Simulation summary

Within DFT-r2SCAN, Y2Hf2O5Se2 (space group I4/mmm, no. 139) is found to have a mean Bader basin volume (Y) of 13.5 Å³, a mean Bader basin volume (Hf) of 10.9 Å³, a mean Bader basin volume (O) of 16.1 Å³ and a mean Bader basin volume (Se) of 28.2 Å³.

Na3PaTi2Te6 (space group C2/m, no. 12) was studied in r²SCAN+rVV10, where its mean Bader basin volume (Na) equals 9.9 Å³, its mean Bader basin volume (Pa) equals 22.5 Å³, its mean Bader basin volume (Ti) equals 12.9 Å³ and its mean Bader basin volume (Te) equals 43.2 Å³.

Tl(HF)2(AsF6) (space group C2/m) was studied in DFT-r2SCAN, where its mean Bader basin volume (Tl) equals 31.2 Å³, its mean Bader basin volume (As) equals 5.0 Å³, its mean Bader basin volume (H) equals 1.1 Å³ and its mean Bader basin volume (F) equals 15.7 Å³.

NaLiRhF5 (space group C2/c) was studied in DFT-r2SCAN, where its mean Bader basin volume (Na) equals 8.9 Å³, its mean Bader basin volume (Li) equals 2.9 Å³, its mean Bader basin volume (Rh) equals 12.0 Å³ and its mean Bader basin volume (F) equals 14.9 Å³.

Within DFT-r2SCAN, Dion–Jacobson layered perovskite CsSr2Nb3O10 is found to have a mean Bader basin volume (Cs) of 34.7 Å³, a mean Bader basin volume (Sr) of 15.9 Å³, a mean Bader basin volume (Nb) of 9.2 Å³ and a mean Bader basin volume (O) of 14.6 Å³.

Ni14CuAs (space group Amm2) was studied in DFT-r2SCAN, where its mean Bader basin volume (Ni) equals 10.6 Å³, its mean Bader basin volume (Cu) equals 10.2 Å³ and its mean Bader basin volume (As) equals 13.8 Å³.

Ti20Si12C (space group P2/m, no. 10) was studied in DFT-r2SCAN, where its mean Bader basin volume (Ti) equals 11.0 Å³, its mean Bader basin volume (Si) equals 21.5 Å³ and its mean Bader basin volume (C) equals 13.4 Å³.

Within DFT-r2SCAN, phi-AgIn2 (space group I4/mcm) is found to have a mean Bader basin volume (Ag) of 20.2 Å³ and a mean Bader basin volume (In) of 23.5 Å³.

Within DFT-r2SCAN, CoSn (space group Pnma, no. 62) is found to have a mean Bader basin volume (Co) of 14.1 Å³ and a mean Bader basin volume (Sn) of 19.8 Å³.

CuGa(SO4)2 (space group C2/m) was studied in DFT-r2SCAN, where its mean Bader basin volume (Cu) equals 16.9 Å³, its mean Bader basin volume (Ga) equals 6.7 Å³, its mean Bader basin volume (S) equals 3.5 Å³ and its mean Bader basin volume (O) equals 14.5 Å³.

Within DFT-r2SCAN, AgIrTeO6 (space group P-31c) is found to have a mean Bader basin volume (Ag) of 17.1 Å³, a mean Bader basin volume (Ir) of 11.7 Å³, a mean Bader basin volume (Te) of 9.3 Å³ and a mean Bader basin volume (O) of 13.0 Å³.

AgPSe3 (space group C2/m, no. 12) was studied in r²SCAN+rVV10, where its mean Bader basin volume (Ag) equals 21.3 Å³, its mean Bader basin volume (P) equals 14.9 Å³ and its mean Bader basin volume (Se) equals 27.0 Å³.

Within r²SCAN+U, Fr2V3O8 (space group P4bm, no. 100) is found to have a mean Bader basin volume (Fr) of 40.7 Å³, a mean Bader basin volume (V) of 8.0 Å³ and a mean Bader basin volume (O) of 17.9 Å³.

CaRu2AsP (space group I4mm) was studied in DFT-r2SCAN, where its mean Bader basin volume (Ca) equals 13.2 Å³, its mean Bader basin volume (Ru) equals 17.8 Å³, its mean Bader basin volume (As) equals 19.6 Å³ and its mean Bader basin volume (P) equals 17.3 Å³.

Within r²SCAN+U, MgCo3MnO8 (space group C2, no. 5) is found to have a mean Bader basin volume (Mg) of 5.0 Å³, a mean Bader basin volume (Co) of 7.0 Å³, a mean Bader basin volume (Mn) of 6.7 Å³ and a mean Bader basin volume (O) of 12.5 Å³.

Within DFT-r2SCAN, Cs4AmO4 (space group C2/m) is found to have a mean Bader basin volume (Cs) of 35.8 Å³, a mean Bader basin volume (Am) of 17.1 Å³ and a mean Bader basin volume (O) of 16.2 Å³.

Rh2CuBi (space group Fm-3m, no. 225) was studied in DFT-r2SCAN, where its mean Bader basin volume (Rh) equals 16.6 Å³, its mean Bader basin volume (Cu) equals 11.8 Å³ and its mean Bader basin volume (Bi) equals 17.6 Å³.

Within DFT-r2SCAN, MgIrIn (space group Fddd, no. 70) is found to have a mean Bader basin volume (Mg) of 7.3 Å³, a mean Bader basin volume (Ir) of 29.8 Å³ and a mean Bader basin volume (In) of 21.1 Å³.

WCoP8 (space group P-31c, no. 163) was studied in DFT-r2SCAN, where its mean Bader basin volume (W) equals 14.4 Å³, its mean Bader basin volume (Co) equals 10.2 Å³ and its mean Bader basin volume (P) equals 15.0 Å³.

Within DFT-r2SCAN, Ba2Pd4GeSb3 (space group P-4m2) is found to have a mean Bader basin volume (Ba) of 25.6 Å³, a mean Bader basin volume (Pd) of 22.0 Å³, a mean Bader basin volume (Ge) of 20.8 Å³ and a mean Bader basin volume (Sb) of 25.7 Å³.

RbNaFe2Br8 (space group C2/m, no. 12) was studied in r²SCAN+U+rVV10, where its mean Bader basin volume (Rb) equals 30.4 Å³, its mean Bader basin volume (Na) equals 9.6 Å³, its mean Bader basin volume (Fe) equals 12.4 Å³ and its mean Bader basin volume (Br) equals 40.8 Å³.

C13H13NO3 (space group P-1, no. 2) was studied in r²SCAN+rVV10, where its mean Bader basin volume (C) equals 9.3 Å³, its mean Bader basin volume (H) equals 6.3 Å³, its mean Bader basin volume (O) equals 16.3 Å³ and its mean Bader basin volume (N) equals 11.2 Å³.

Within DFT-r2SCAN, ScTiO (space group P4/nmm, no. 129) is found to have a mean Bader basin volume (Sc) of 10.4 Å³, a mean Bader basin volume (Ti) of 17.4 Å³ and a mean Bader basin volume (O) of 12.2 Å³.

Within r²SCAN+rVV10, Tl3NpSb2Te6 (space group C2/m, no. 12) is found to have a mean Bader basin volume (Tl) of 31.9 Å³, a mean Bader basin volume (Np) of 24.2 Å³, a mean Bader basin volume (Sb) of 25.6 Å³ and a mean Bader basin volume (Te) of 40.0 Å³.